Simulation summary

NaAgBr2 [P4/mmm] / PET-OMAD-S (machine-learned potential) / V/N 24 Å3/atom
ordered Sn0.25Si0.75 [P3m1, trigonal], -0.8% equibiaxial strain in (0001) / vdW-DF-cx / V/N 24 Å3/atom